formula; symmetry; theory; cell volume per atom [Å3/atom]
Zn4SeS3; R3m, no. 160; HSE06; 20.7